Relaxed structures from a DFT study of these cases:
- N on Si's site with added H near the interface of SiO2 on Si0.75Ge0.25(001) strained to Si
- N on Si's site near the interface of SiO2 on Si0.75Ge0.25(001) strained to Si

They can include metastable forms and reference structures, such as a clean host or a free molecule. Learned potentials proposed many of the starting structures, and made any amorphous part.

A periodic cell (Ge20H7NO69Si112, charge -1, net moment 1 μB), relaxed in r2SCAN:
209
Lattice="10.8886 0 0 0 10.8886 0 0.5327 0.1803 30.2467" pbc="T T T"
O 2.858 8.188 0.14
O 8.371 2.702 0.248
Si 1.704 7.098 0.611
Si 3.972 9.309 0.644
Si 1.335 1.278 0.726
Si 4.461 4.118 0.658
Si 7.293 1.565 0.782
Si 7.514 7.367 0.781
Si 9.191 9.097 0.763
Si 9.486 3.763 0.856
Si 2.863 5.408 1.853
Si 5.629 8.195 1.941
Si 2.868 0.022 1.985
Si 8.382 5.51 1.987
Si 0.143 8.193 1.981
Si 5.734 2.767 2.073
Si 8.335 10.838 2.103
Si 0.093 2.59 2.188
Si 4.266 1.389 3.331
Si 1.563 4.046 3.317
Si 4.257 6.769 3.26
Si 7.064 4.137 3.413
Si 9.764 6.786 3.394
Si 1.523 9.532 3.359
Si 6.906 9.53 3.414
Si 9.658 1.261 3.528
Si 2.931 2.74 4.708
Ge 5.585 5.432 4.742
Si 2.926 8.15 4.653
Si 8.354 8.166 4.701
Si 8.366 2.738 4.784
Ge 0.204 5.372 4.771
Ge 0.168 10.797 4.845
Ge 5.558 10.887 4.793
Ge 1.577 1.369 6.149
Ge 1.613 6.8 6.138
Ge 7.009 6.82 6.145
Si 4.204 9.47 6.144
Ge 6.991 1.388 6.179
Si 9.729 4.012 6.193
Si 4.252 4.052 6.151
Si 9.659 9.444 6.191
Si 5.598 2.733 7.543
Si 2.954 5.409 7.55
Si 8.368 5.392 7.507
Si 0.167 8.112 7.514
Si 5.598 8.168 7.52
Si 2.891 10.836 7.526
Si 8.344 10.85 7.54
Si 0.18 2.668 7.573
Si 9.699 1.29 8.936
Si 4.231 1.353 8.853
Si 1.582 4.026 8.874
Si 7.027 4.042 8.882
Si 4.307 6.791 8.924
Si 9.703 6.758 8.867
Si 1.534 9.458 8.872
Si 6.958 9.516 8.887
Ge 11.067 5.357 10.234
Si 8.337 8.138 10.182
Si 2.918 8.159 10.243
Si 2.937 2.699 10.255
Si 8.354 2.689 10.265
Ge 5.709 5.41 10.315
Ge 11.029 10.726 10.332
Ge 5.551 10.885 10.266
Ge 1.578 1.296 11.634
Si 4.309 4.033 11.648
Ge 1.577 6.764 11.631
Ge 6.944 1.379 11.693
Si 9.713 4.01 11.654
Si 9.62 9.307 11.721
Si 4.196 9.524 11.673
Ge 7.139 6.821 11.756
Si 11.077 2.643 12.979
Si 2.991 5.392 12.99
Si 5.607 8.206 12.975
Si 8.249 10.755 12.976
Si 5.627 2.811 13.14
Si 8.695 5.529 13.127
Si 10.866 7.769 13.067
Si 2.834 10.816 13.117
N 10.052 6.405 13.915
Si 9.592 1.278 14.209
Si 1.629 3.992 14.276
Si 4.272 6.891 14.33
Si 1.282 9.345 14.306
Si 6.843 9.547 14.432
Si 4.193 1.422 14.516
Si 7.099 4.269 14.456
Ge 11.061 5.489 15.361
H 9.008 7.4 15.523
Si 8.356 2.683 15.63
Si 2.82 8.223 15.634
Si 10.815 10.751 15.598
Ge 5.749 5.764 15.834
Si 3.029 2.959 15.902
Ge 5.567 10.954 15.902
Si 8.048 8.392 16.048
O 0.966 0.931 16.294
Si 10.06 3.786 16.76
Si 1.691 6.657 16.901
Si 4.118 4.651 17.027
Si 7.246 1.282 17.134
Si 3.896 9.69 17.078
Si 9.306 9.906 17.189
Si 0.746 2.123 17.372
O 2.293 2.631 17.397
O 2.819 5.592 17.452
Ge 6.733 7.228 17.594
H 2.922 10.632 17.695
O 8.357 0.242 17.761
H 9.607 4.321 18.058
O 0.911 7.231 18.213
O 6.633 2.163 18.362
O 4.874 4.165 18.398
O 9.926 9.11 18.491
O 11.078 1.424 18.729
Si 5.171 8.613 18.667
Si 6.192 3.534 19.09
Si 10.553 7.739 19.097
O 7.462 4.553 19.159
O 9.473 6.524 19.174
Si 7.904 6.114 19.395
O 5.849 9.873 19.504
O 4.558 7.62 19.831
Si 10.852 1.317 20.32
O 5.754 3.18 20.592
O 11.091 8.157 20.572
O 9.274 1.23 20.728
O 0.603 2.65 20.944
O 0.652 10.825 20.857
O 4.608 0.835 21.042
O 7.689 6.397 20.995
Si 5.591 10.446 20.999
O 3.19 3 21.27
Si 4.481 7.733 21.446
Si 4.659 2.395 21.471
Si 10.926 9.467 21.512
O 7.005 10.92 21.598
O 1.54 5.011 21.673
Si 8.573 0.256 21.829
Si 1.721 3.389 21.831
O 2.97 7.337 21.846
O 9.337 9.716 21.763
O 4.89 9.253 21.858
O 5.465 6.718 22.225
Si 6.968 6.162 22.428
Si 2.266 6.107 22.618
O 6.96 4.594 22.859
O 0.768 9.196 22.922
O 5.178 2.573 22.996
O 8.759 0.907 23.291
O 1.466 2.87 23.338
O 3.419 5.27 23.388
O 7.667 7 23.628
O 1.251 6.722 23.709
Si 6.196 3.527 23.821
H 1.944 3.26 24.077
Si 0.624 8.149 24.145
O 9.966 7.895 24.458
O 7.215 2.569 24.627
Si 8.092 1.209 24.725
O 5.343 4.387 24.897
Si 3.914 5.129 24.91
Si 8.575 7.272 24.942
O 7.173 10.818 25.161
O 1.356 8.735 25.442
O 2.763 4.192 25.57
O 4.041 6.587 25.578
O 8.804 5.868 25.732
O 9.312 1.466 25.754
O 7.924 8.377 25.938
O 5.414 8.86 25.979
H 2.867 10.648 26.102
Si 6.864 9.581 26.176
O 0.763 2.693 26.412
Si 2.136 9.495 26.639
Si 4.517 7.686 26.673
Si 10.149 2.26 26.884
Si 2.038 3.572 26.876
O 9.361 3.648 27.202
Si 8.989 5.232 27.216
O 3.199 8.419 27.266
O 3.12 2.632 27.616
O 5.278 4.185 27.654
O 1.067 10.012 27.735
O 6.934 10.211 27.667
O 1.628 4.812 27.812
O 5.367 6.866 27.792
O 5.391 1.474 27.973
O 7.59 5.414 27.993
O 10.189 6.055 27.956
O 10.322 1.219 28.118
Si 4.584 2.843 28.27
Si 6.019 5.476 28.332
Si 6.167 0.263 28.743
Si 0.593 5.551 28.81
Si 11.03 10.804 28.803
O 9.951 9.767 29.428
O 1.408 6.747 29.524
O 5.114 10.221 29.544
H 7.771 7.296 29.593
O 7.241 0.963 29.713
O 4.47 3.131 29.856
O 10.945 4.455 29.854
O 5.814 5.371 29.939
H 2.411 2.427 30.021
O 1.018 0.38 30.068

A periodic cell (Ge20H7NO69Si112, charge -1, net moment 1 μB), relaxed in r2SCAN:
209
Lattice="10.8886 0 0 0 10.8886 0 0.5327 0.1803 30.2467" pbc="T T T"
O 2.823 8.192 0.127
O 8.339 2.704 0.228
Si 4.412 4.12 0.635
Si 1.663 7.1 0.578
Si 3.94 9.316 0.613
Si 1.287 1.28 0.701
Si 7.463 7.375 0.741
Si 9.149 9.101 0.731
Si 7.257 1.567 0.75
Si 9.451 3.775 0.821
Si 2.819 5.416 1.834
Si 8.334 5.521 1.947
Si 0.106 8.2 1.946
Si 5.59 8.201 1.921
Si 2.833 0.034 1.954
Si 5.696 2.771 2.041
Si 8.3 10.848 2.077
Si 0.058 2.609 2.165
Si 4.218 6.773 3.242
Si 4.229 1.397 3.304
Si 1.516 4.067 3.305
Si 1.48 9.546 3.326
Si 7.019 4.149 3.381
Si 9.719 6.796 3.355
Si 6.864 9.545 3.389
Si 9.626 1.272 3.502
Si 2.882 8.166 4.636
Si 2.893 2.752 4.69
Ge 0.157 5.404 4.747
Ge 5.553 5.444 4.724
Si 8.316 8.177 4.683
Si 8.328 2.753 4.763
Ge 0.138 10.813 4.823
Ge 5.522 10.906 4.771
Ge 1.541 1.384 6.127
Si 4.214 4.068 6.132
Ge 1.556 6.824 6.117
Ge 6.972 6.833 6.123
Si 4.167 9.494 6.118
Ge 6.948 1.407 6.155
Si 9.684 4.047 6.167
Si 9.625 9.462 6.168
Si 0.152 2.706 7.54
Si 5.565 2.75 7.535
Si 2.9 5.433 7.518
Si 8.327 5.421 7.506
Si 11.02 8.142 7.515
Si 5.566 8.19 7.492
Si 2.862 10.866 7.516
Si 8.308 10.875 7.515
Si 9.666 1.333 8.889
Si 4.203 1.373 8.861
Si 1.548 4.049 8.866
Si 6.974 4.069 8.883
Si 4.251 6.816 8.874
Si 9.671 6.781 8.87
Si 1.5 9.5 8.869
Si 6.918 9.542 8.864
Ge 11.048 5.381 10.236
Si 2.898 8.185 10.227
Si 8.289 8.172 10.177
Si 2.908 2.726 10.27
Si 8.328 2.71 10.251
Ge 5.612 5.437 10.279
Ge 11.011 10.825 10.293
Ge 5.535 10.908 10.273
Si 9.68 4.029 11.639
Ge 1.562 6.798 11.613
Si 9.605 9.423 11.636
Ge 1.549 1.346 11.669
Ge 6.924 1.41 11.696
Si 4.259 4.067 11.683
Ge 7.023 6.83 11.686
Si 4.171 9.549 11.677
Si 10.795 7.847 12.941
Si 11.055 2.708 13.021
Si 2.927 5.428 13.036
Si 8.619 5.611 13.011
Si 5.576 8.222 12.984
Si 8.247 10.8 12.981
Si 2.808 10.832 13.137
Si 5.635 2.849 13.155
N 9.846 6.614 13.609
Si 9.61 1.295 14.241
Si 1.27 9.295 14.283
Si 1.549 4.074 14.385
Si 4.262 6.894 14.359
Si 6.866 9.539 14.43
Si 4.204 1.442 14.526
Si 7.155 4.295 14.453
H 9.016 7.333 15.478
Si 10.856 10.721 15.58
Si 8.405 2.703 15.682
Ge 11.053 5.438 15.731
Si 2.768 8.162 15.675
Ge 5.785 5.755 15.827
Si 3.035 2.986 15.919
Ge 5.582 10.95 15.903
Si 8.096 8.348 16.028
O 1.069 0.837 16.277
Si 10.132 3.622 16.967
Si 7.301 1.244 17.141
Si 4.204 4.63 17.067
Si 1.783 6.562 17.082
Si 3.902 9.658 17.05
Si 9.369 9.848 17.175
Si 0.831 1.972 17.414
O 2.348 2.571 17.409
O 3.031 5.638 17.638
Ge 6.777 7.211 17.596
O 8.408 0.181 17.735
H 2.972 10.598 17.732
H 9.669 3.983 18.325
O 6.754 2.085 18.428
O 4.988 4.058 18.381
O 1.061 7.225 18.395
O 10.004 9.062 18.481
Si 5.187 8.591 18.637
O 0.374 1.19 18.766
Si 6.294 3.469 19.112
O 7.534 4.523 19.178
O 9.538 6.49 19.174
Si 10.617 7.713 19.153
Si 7.965 6.089 19.39
O 5.846 9.863 19.476
O 4.552 7.614 19.806
Si 10.937 1.235 20.34
O 5.832 3.142 20.616
O 9.343 1.173 20.698
O 11.058 8.136 20.66
O 0.657 2.616 20.894
O 7.734 6.384 20.992
Si 5.613 10.427 20.975
O 0.711 10.786 20.997
O 4.633 0.817 21.056
O 3.244 3.005 21.239
Si 4.491 7.72 21.417
Si 4.702 2.38 21.469
O 7.039 10.9 21.549
O 1.569 4.992 21.637
Si 10.939 9.437 21.611
Si 8.596 0.256 21.816
Si 1.763 3.369 21.785
O 2.98 7.335 21.845
O 4.926 9.229 21.843
O 9.357 9.716 21.863
O 5.47 6.681 22.173
Si 6.975 6.148 22.403
Si 2.285 6.084 22.591
O 6.977 4.586 22.862
O 5.187 2.569 23.008
O 0.781 9.147 23.019
O 8.729 0.979 23.253
O 1.504 2.846 23.292
O 3.444 5.252 23.359
O 7.627 7.002 23.621
O 1.272 6.655 23.71
Si 6.201 3.532 23.826
H 1.979 3.245 24.027
Si 0.622 8.053 24.191
O 9.962 7.778 24.465
Si 8.082 1.22 24.703
O 7.205 2.582 24.664
O 5.349 4.4 24.899
Si 3.915 5.13 24.888
Si 8.538 7.239 24.934
O 7.176 10.814 25.124
O 2.761 4.195 25.548
O 1.308 8.595 25.534
O 4.021 6.59 25.561
O 9.311 1.443 25.733
O 8.706 5.83 25.735
O 7.93 8.379 25.922
O 5.416 8.853 25.939
H 2.791 10.588 26.027
Si 6.863 9.579 26.139
O 0.747 2.697 26.378
Si 4.525 7.683 26.646
Si 2.116 9.443 26.647
Si 2.022 3.574 26.841
Si 10.141 2.246 26.856
O 9.342 3.623 27.193
Si 8.953 5.201 27.208
O 3.231 8.425 27.28
O 3.093 2.626 27.59
O 5.253 4.179 27.645
O 6.913 10.215 27.632
O 1.612 4.808 27.787
O 5.389 6.859 27.753
O 1.084 9.993 27.766
O 10.163 6.042 27.914
O 5.361 1.472 27.958
O 7.582 5.366 28.039
O 10.329 1.207 28.092
Si 4.551 2.839 28.25
Si 6.002 5.465 28.321
Si 6.144 0.258 28.709
Si 0.568 5.548 28.77
Si 11.008 10.789 28.791
O 9.908 9.757 29.395
O 1.374 6.75 29.489
O 5.096 10.213 29.517
H 7.718 7.323 29.551
O 7.217 0.956 29.684
O 4.42 3.13 29.838
O 10.918 4.461 29.826
O 5.758 5.382 29.926
H 2.348 2.403 29.959
O 0.947 0.362 30.094

A periodic cell (Ge20H7NO69Si112), relaxed in r2SCAN:
209
Lattice="10.8886 0 0 0 10.8886 0 0.5327 0.1803 30.2467" pbc="T T T"
O 2.864 8.209 0.116
O 8.378 2.728 0.233
Si 4.472 4.129 0.645
Si 1.703 7.121 0.567
Si 3.978 9.335 0.599
Si 1.328 1.302 0.694
Si 7.519 7.384 0.737
Si 9.203 9.11 0.731
Si 7.303 1.587 0.753
Si 9.491 3.793 0.828
Si 2.869 5.433 1.814
Si 2.878 0.051 1.942
Si 0.161 8.216 1.949
Si 5.641 8.22 1.896
Si 8.387 5.539 1.955
Si 5.754 2.787 2.054
Si 8.356 10.865 2.063
Si 0.108 2.63 2.16
Si 4.274 6.789 3.215
Si 4.284 1.406 3.293
Si 1.576 4.083 3.286
Si 1.541 9.561 3.317
Si 7.079 4.164 3.384
Si 9.783 6.807 3.355
Si 6.921 9.56 3.366
Si 9.682 1.285 3.486
Si 2.951 8.181 4.615
Si 2.954 2.771 4.668
Si 8.395 2.764 4.75
Ge 0.232 5.412 4.738
Ge 5.61 5.469 4.703
Si 8.379 8.202 4.66
Ge 5.585 0.028 4.753
Ge 0.199 10.833 4.799
Ge 1.603 1.4 6.096
Ge 7.018 1.413 6.134
Si 9.759 4.049 6.148
Si 4.28 4.085 6.104
Ge 1.641 6.833 6.097
Ge 7.034 6.86 6.09
Si 4.236 9.503 6.1
Si 9.701 9.478 6.142
Si 8.406 5.454 7.447
Si 0.224 2.704 7.524
Si 5.639 2.77 7.494
Si 2.989 5.449 7.505
Si 0.216 8.158 7.477
Si 5.638 8.205 7.478
Si 2.923 10.882 7.476
Si 8.386 10.883 7.49
Si 4.269 1.39 8.8
Si 1.62 4.066 8.827
Si 7.063 4.108 8.808
Si 9.75 6.803 8.82
Si 1.586 9.502 8.836
Si 7.008 9.548 8.839
Si 9.747 1.319 8.879
Si 4.35 6.824 8.878
Si 2.984 2.744 10.209
Si 8.413 2.768 10.163
Ge 0.237 5.418 10.183
Si 2.989 8.205 10.211
Si 8.378 8.164 10.154
Ge 5.613 10.935 10.195
Ge 5.755 5.45 10.269
Ge 0.189 10.768 10.284
Ge 1.635 1.326 11.573
Ge 6.978 1.503 11.557
Si 4.35 4.086 11.605
Si 9.763 4.067 11.574
Ge 1.633 6.813 11.586
Si 4.323 9.549 11.623
Ge 7.189 6.823 11.728
Si 9.661 9.362 11.67
Si 8.287 10.914 12.81
Si 0.263 2.727 12.883
Si 3.073 5.471 12.96
Si 10.918 7.799 13.031
Si 5.727 8.24 12.981
Si 2.944 10.851 13.015
Si 5.698 2.878 13.085
Si 8.738 5.527 13.11
N 10.112 6.398 13.853
Si 9.647 1.398 14.079
Si 1.689 4.053 14.201
Si 1.431 9.391 14.199
Si 4.367 6.933 14.349
Si 7.011 9.673 14.324
Si 4.277 1.443 14.405
Si 7.148 4.268 14.504
Ge 11.063 5.451 15.328
Si 10.692 10.62 15.291
Si 8.954 9.065 15.471
H 9.315 7.635 15.55
Si 2.824 8.2 15.617
Si 8.348 2.576 15.653
Si 3.023 2.905 15.783
Ge 5.563 10.915 15.813
Ge 5.842 5.853 15.927
O 11.09 0.399 16.74
Si 10.066 3.687 16.712
Si 1.625 6.648 16.877
O 2.141 2.151 16.974
Si 4.086 4.647 17.032
Si 3.907 9.665 17.033
Si 7.143 1.16 17.175
Si 0.578 1.866 17.345
O 2.747 5.557 17.413
Si 8.367 9.275 17.629
H 2.945 10.657 17.582
Ge 6.812 7.377 17.817
H 9.642 4.254 18.009
O 7.941 10.835 17.961
O 0.801 7.244 18.152
O 6.543 2.167 18.298
O 4.771 4.133 18.427
O 9.599 8.879 18.636
Si 5.047 8.594 18.744
O 11.216 1.657 18.92
Si 6.094 3.487 19.11
Si 10.46 7.595 19.147
O 7.355 4.512 19.204
O 9.491 6.29 19.243
Si 7.887 6.033 19.493
O 5.673 9.867 19.588
O 4.3 7.651 19.856
Si 10.829 1.279 20.428
O 5.658 3.063 20.59
O 11.064 8.064 20.576
O 9.222 1.125 20.697
O 0.608 10.732 20.842
O 7.743 6.345 21.087
Si 5.504 10.38 21.114
O 4.519 0.758 21.216
O 0.477 2.513 21.297
O 3.102 2.934 21.313
Si 4.574 2.339 21.54
Si 4.37 7.67 21.478
Si 10.889 9.38 21.514
O 6.958 10.829 21.637
Si 8.534 0.173 21.827
O 1.457 4.911 21.838
O 9.3 9.632 21.777
O 2.882 7.264 21.932
Si 1.679 3.293 22.014
O 4.842 9.154 21.955
O 5.407 6.608 22.114
Si 6.908 6.117 22.453
Si 2.213 6.03 22.727
O 6.934 4.547 22.864
O 0.741 9.106 22.922
O 5.116 2.579 23.046
O 8.755 0.863 23.269
O 3.424 5.227 23.439
O 1.601 2.785 23.54
O 7.5 6.983 23.689
Si 6.182 3.497 23.846
O 1.231 6.66 23.84
H 2.117 3.224 24.224
Si 0.553 8.093 24.169
O 9.876 7.83 24.375
O 7.211 2.527 24.618
Si 8.108 1.182 24.707
O 5.377 4.378 24.943
Si 8.503 7.24 24.937
Si 3.947 5.116 24.953
O 7.198 10.791 25.156
O 1.199 8.718 25.496
O 2.808 4.183 25.631
O 4.073 6.589 25.582
O 9.335 1.463 25.724
O 8.761 5.834 25.714
O 7.917 8.349 25.97
O 5.41 8.881 25.998
H 2.812 10.604 25.984
Si 6.875 9.572 26.181
O 0.759 2.713 26.452
Si 2.091 9.488 26.604
Si 4.51 7.703 26.674
Si 10.137 2.262 26.873
Si 2.043 3.572 26.912
O 9.327 3.635 27.201
Si 8.966 5.219 27.199
O 3.167 8.421 27.227
O 3.109 2.619 27.661
O 5.247 4.213 27.666
O 6.96 10.222 27.665
O 1.653 4.833 27.829
O 5.35 6.894 27.814
O 1.107 10.066 27.75
O 5.415 1.501 27.947
O 10.179 6.048 27.918
O 7.579 5.423 27.996
O 10.291 1.222 28.114
Si 4.586 2.851 28.271
Si 6.008 5.5 28.33
Si 6.179 0.284 28.712
Si 0.587 5.578 28.78
Si 11.023 10.823 28.79
O 9.958 9.757 29.397
O 1.38 6.791 29.496
H 7.795 7.315 29.546
O 5.112 10.248 29.507
O 7.242 0.977 29.701
O 10.951 4.489 29.84
O 4.495 3.12 29.866
O 5.82 5.39 29.942
H 2.403 2.433 29.971
O 0.964 0.405 30.091

A periodic cell (Ge20H7NO69Si112), relaxed in r2SCAN:
209
Lattice="10.8886 0 0 0 10.8886 0 0.5327 0.1803 30.2467" pbc="T T T"
O 2.849 8.174 0.152
O 8.361 2.69 0.255
Si 4.448 4.107 0.644
Si 1.691 7.082 0.6
Si 3.964 9.301 0.632
Si 1.315 1.26 0.714
Si 7.279 1.55 0.77
Si 9.479 3.756 0.842
Si 7.496 7.353 0.763
Si 9.178 9.085 0.751
Si 2.853 5.397 1.848
Si 5.62 8.182 1.934
Si 2.856 0.013 1.977
Si 8.367 5.502 1.975
Si 0.134 8.18 1.971
Si 5.721 2.754 2.062
Si 8.325 10.829 2.096
Si 0.086 2.586 2.182
Si 4.257 1.375 3.326
Si 1.55 4.042 3.317
Si 4.249 6.753 3.256
Si 1.509 9.523 3.35
Si 7.048 4.127 3.403
Si 9.753 6.772 3.385
Si 6.893 9.522 3.407
Si 9.654 1.25 3.518
Si 2.922 2.73 4.71
Ge 5.581 5.424 4.74
Si 2.916 8.142 4.652
Si 8.344 8.156 4.705
Si 8.359 2.728 4.78
Ge 0.199 5.372 4.771
Ge 0.163 10.791 4.84
Ge 5.553 10.882 4.791
Ge 1.567 1.359 6.145
Si 4.246 4.046 6.149
Ge 1.603 6.794 6.136
Ge 6.999 6.808 6.141
Si 4.199 9.466 6.139
Ge 6.983 1.381 6.174
Si 9.721 4.009 6.186
Si 9.655 9.44 6.189
Si 5.6 2.728 7.545
Si 2.947 5.41 7.55
Si 8.364 5.392 7.509
Si 0.167 8.111 7.52
Si 5.598 8.163 7.52
Si 2.886 10.838 7.528
Si 8.339 10.85 7.543
Si 0.179 2.663 7.573
Si 4.23 1.35 8.857
Si 9.699 1.282 8.943
Si 1.575 4.027 8.876
Si 7.023 4.042 8.889
Si 4.306 6.786 8.925
Si 9.704 6.754 8.872
Si 1.529 9.46 8.879
Si 6.949 9.517 8.889
Ge 0.182 5.361 10.244
Si 8.334 8.139 10.188
Si 2.921 8.158 10.25
Si 2.937 2.703 10.26
Si 8.355 2.688 10.276
Ge 5.711 5.413 10.322
Ge 11.036 10.734 10.344
Ge 5.552 10.888 10.274
Ge 1.583 1.302 11.643
Ge 1.582 6.763 11.635
Ge 6.942 1.379 11.699
Si 4.31 4.037 11.654
Si 9.717 4.011 11.661
Si 9.622 9.315 11.722
Si 4.203 9.523 11.68
Ge 7.138 6.82 11.76
Si 11.086 2.648 12.992
Si 2.996 5.4 13.002
Si 5.617 8.209 12.987
Si 8.251 10.763 12.986
Si 5.635 2.815 13.149
Si 8.696 5.534 13.137
Si 10.875 7.769 13.074
Si 2.837 10.822 13.128
N 10.058 6.408 13.914
Si 9.598 1.284 14.219
Si 1.633 3.999 14.291
Si 4.281 6.894 14.342
Si 1.287 9.348 14.317
Si 6.85 9.552 14.445
Si 4.199 1.424 14.53
Si 7.103 4.276 14.47
Ge 11.065 5.496 15.376
H 9.028 7.422 15.523
Si 8.363 2.691 15.64
Si 2.829 8.229 15.643
Si 10.824 10.759 15.609
Ge 5.759 5.772 15.848
Si 3.036 2.964 15.917
Ge 5.575 10.958 15.914
Si 8.06 8.4 16.06
O 0.978 0.947 16.285
Si 10.069 3.79 16.773
Si 1.699 6.665 16.913
Si 4.127 4.656 17.041
Si 7.253 1.289 17.144
Si 3.902 9.696 17.087
Si 9.316 9.914 17.205
Si 0.753 2.122 17.384
O 2.299 2.635 17.406
O 2.826 5.597 17.455
Ge 6.746 7.234 17.605
H 2.925 10.642 17.691
O 8.366 0.252 17.767
H 9.613 4.33 18.067
O 0.918 7.242 18.217
O 6.633 2.171 18.361
O 4.883 4.175 18.409
O 9.934 9.116 18.5
O 11.079 1.404 18.723
Si 5.176 8.617 18.675
Si 6.2 3.539 19.101
Si 10.561 7.745 19.11
O 7.472 4.556 19.157
O 9.483 6.528 19.175
Si 7.917 6.113 19.405
O 5.852 9.88 19.503
O 4.56 7.62 19.829
Si 10.858 1.314 20.322
O 5.766 3.181 20.6
O 11.1 8.159 20.581
O 9.281 1.231 20.73
O 0.614 2.656 20.919
O 0.66 10.826 20.865
O 4.612 0.838 21.041
O 7.697 6.395 21
Si 5.594 10.45 21.002
O 3.198 3.009 21.261
Si 4.483 7.733 21.447
Si 4.662 2.397 21.474
Si 10.932 9.47 21.523
O 7.011 10.921 21.594
O 1.542 5.015 21.666
Si 8.577 0.257 21.831
Si 1.726 3.392 21.818
O 2.972 7.339 21.845
O 9.342 9.718 21.765
O 4.894 9.253 21.855
O 5.468 6.715 22.219
Si 6.968 6.159 22.432
Si 2.267 6.107 22.615
O 6.961 4.591 22.862
O 0.769 9.197 22.934
O 5.175 2.574 23
O 8.758 0.907 23.294
O 1.464 2.864 23.32
O 3.42 5.267 23.383
O 7.663 6.999 23.63
O 1.256 6.72 23.709
Si 6.195 3.526 23.825
H 1.945 3.248 24.061
Si 0.624 8.142 24.151
O 9.966 7.883 24.463
O 7.211 2.566 24.632
Si 8.084 1.203 24.725
O 5.343 4.388 24.9
Si 3.909 5.123 24.906
Si 8.573 7.266 24.942
O 7.162 10.812 25.157
O 1.35 8.725 25.453
O 2.761 4.179 25.562
O 4.026 6.578 25.583
O 8.793 5.859 25.733
O 9.3 1.45 25.763
O 7.922 8.371 25.939
O 5.408 8.849 25.974
H 2.855 10.646 26.111
Si 6.858 9.571 26.166
O 0.753 2.681 26.406
Si 2.132 9.488 26.644
Si 4.51 7.678 26.67
Si 10.14 2.249 26.881
Si 2.029 3.561 26.862
O 9.356 3.638 27.208
Si 8.978 5.22 27.212
O 3.199 8.416 27.274
O 3.104 2.621 27.614
O 5.265 4.175 27.656
O 6.925 10.199 27.662
O 1.618 4.801 27.801
O 5.36 6.858 27.792
O 1.067 9.999 27.751
O 5.379 1.465 27.973
O 7.582 5.399 28
O 10.173 6.046 27.962
O 10.319 1.212 28.123
Si 4.568 2.832 28.263
Si 6.009 5.467 28.325
Si 6.157 0.251 28.729
Si 0.584 5.538 28.795
Si 11.015 10.791 28.8
O 9.93 9.751 29.421
O 1.398 6.733 29.518
O 5.106 10.211 29.541
H 7.758 7.29 29.574
O 7.23 0.946 29.709
O 4.451 3.118 29.854
O 10.946 4.444 29.852
O 5.802 5.362 29.937
H 2.391 2.394 29.994
O 0.979 0.353 30.093
